Calculated properties

## TaW₂Pd(001) surface (space group P4/mmm, #123)
r2SCAN results
adsorption energy of the undissociated H₂O molecule with the r²SCAN meta-GGA: -0.50 eV

## Ta2OsAu (space group P4/nmm), (001) surface
r2SCAN results
adsorption energy of the undissociated H₂O molecule with the r²SCAN meta-GGA: -0.24 eV

## Ti₂NbN₄(0001) surface (space group P-3m1, #164)
r2SCAN results
adsorption energy of the undissociated H₂O molecule with the r²SCAN meta-GGA: -0.22 eV

## Ni₂₁B₆Sb₂(100) surface (space group Fm-3m, #225)
r2SCAN results
adsorption energy of the undissociated H₂O molecule with the r²SCAN meta-GGA: -0.61 eV

## TaNb₅HgBi(010) surface (space group Cmcm, #63)
r2SCAN results
adsorption energy of the undissociated H₂O molecule with the r²SCAN meta-GGA: -0.22 eV

## HfBr3 (space group P63/mcm), (10-10) surface
r2SCAN results
adsorption energy of the undissociated H₂O molecule with the r²SCAN meta-GGA: -0.11 eV

## Cu₂GaS₃(111) surface (space group Fdd2, #43)
r2SCAN results
adsorption energy of the undissociated H₂O molecule with the r²SCAN meta-GGA: -0.88 eV

## Y₃Ni₈Ge₈(118) surface (space group I4/mmm, #139)
r2SCAN results
adsorption energy of the undissociated H₂O molecule with the r²SCAN meta-GGA: -1.07 eV

## GaVO₂(0001) surface (space group R-3m, #166)
r2SCAN results
adsorption energy of the undissociated H₂O molecule with the r²SCAN meta-GGA: -0.43 eV

## NiTi₂Mo₇S₁₈(001) surface (space group Cm, #8)
r2SCAN results
adsorption energy of the undissociated H₂O molecule with the r²SCAN meta-GGA: -1.10 eV

## Ti₁₂In₅C₈(0001) surface (space group P-6m2, #187)
r2SCAN results
adsorption energy of the undissociated H₂O molecule with the r²SCAN meta-GGA: -0.21 eV

## MoCoIr₂(010) surface (space group Cmcm, #63)
r2SCAN results
adsorption energy of the undissociated H₂O molecule with the r²SCAN meta-GGA: -0.47 eV

## ScHf2Ge4VSe12 (space group C2), (110) surface
r2SCAN results
adsorption energy of the undissociated H₂O molecule with the r²SCAN meta-GGA: -1.07 eV

## Pd₆AuAl(112) surface (space group P4/mmm, #123)
r2SCAN results
adsorption energy of the undissociated H₂O molecule with the r²SCAN meta-GGA: -0.47 eV

## Ge₃₀Sb₇(001) surface (space group P2/m, #10)
r2SCAN results
adsorption energy of the undissociated H₂O molecule with the r²SCAN meta-GGA: -0.35 eV

## Nb₂VC₃(001) surface (space group P4/nmm, #129)
r2SCAN results
adsorption energy of the undissociated H₂O molecule with the r²SCAN meta-GGA: -0.77 eV

## LiMgMnIn12Al2As16 (space group Fmm2), (010) surface
r2SCAN results
adsorption energy of the undissociated H₂O molecule with the r²SCAN meta-GGA: -1.04 eV

## Ti2NbAu2B4 (space group P-3), (0001) surface
r2SCAN results
adsorption energy of the undissociated H₂O molecule with the r²SCAN meta-GGA: -0.27 eV

## Nb₄Rh₁₇Te₄(100) surface (space group C222, #21)
r2SCAN results
adsorption energy of the undissociated H₂O molecule with the r²SCAN meta-GGA: -0.30 eV

## TcCu₄₈Ge₇(001) surface (space group Pmm2, #25)
r2SCAN results
adsorption energy of the undissociated H₂O molecule with the r²SCAN meta-GGA: -0.47 eV

## Mn₂Ir₃Pd₂(001) surface (space group I4/mmm, #139)
r2SCAN results
adsorption energy of the undissociated H₂O molecule with the r²SCAN meta-GGA: -0.31 eV

## NbMo₇(100) surface (space group P4/mmm, #123)
r2SCAN results
adsorption energy of the undissociated H₂O molecule with the r²SCAN meta-GGA: -0.82 eV

## LiCu₅Pt₆O₁₂(013) surface (space group P2/m, #10)
r2SCAN results
adsorption energy of the undissociated H₂O molecule with the r²SCAN meta-GGA: -1.38 eV

## Pt5Al2 (space group Ibam), (112) surface
r2SCAN results
adsorption energy of the undissociated H₂O molecule with the r²SCAN meta-GGA: -0.92 eV

## Ti₃Ag₂N₂(0001) surface (space group R-3m, #166)
r2SCAN results
adsorption energy of the undissociated H₂O molecule with the r²SCAN meta-GGA: -0.30 eV

## Hf₃InGaB₃(0001) surface (space group P321, #150)
r2SCAN results
adsorption energy of the undissociated H₂O molecule with the r²SCAN meta-GGA: -0.26 eV

## NiPt(111) surface (space group Fd-3m, #227)
r2SCAN results
adsorption energy of the undissociated H₂O molecule with the r²SCAN meta-GGA: -0.56 eV

## Ni₃Cu₂(0001) surface (space group R-3m, #166)
r2SCAN results
adsorption energy of the undissociated H₂O molecule with the r²SCAN meta-GGA: -0.26 eV

## niobium(110) surface
r2SCAN results
adsorption energy of the undissociated H₂O molecule with the r²SCAN meta-GGA: -0.60 eV

## Ti₇NbN₈(100) surface (space group Fm-3m, #225)
r2SCAN results
adsorption energy of the undissociated H₂O molecule with the r²SCAN meta-GGA: -0.62 eV

## Zn₇Ga₂(2-1-11) surface (space group P-31m, #162)
r2SCAN results
adsorption energy of the undissociated H₂O molecule with the r²SCAN meta-GGA: -0.21 eV

## Cu4Ge (space group I4/m), (121) surface
r2SCAN results
adsorption energy of the undissociated H₂O molecule with the r²SCAN meta-GGA: -0.33 eV